| Compound | Space group | Theory | Conduction-band effective mass [mₑ] |
|---|---|---|---|
| orthorhombic AgAsO4Sr | Cmcm, No. 63 | PBEsol | 0.36 |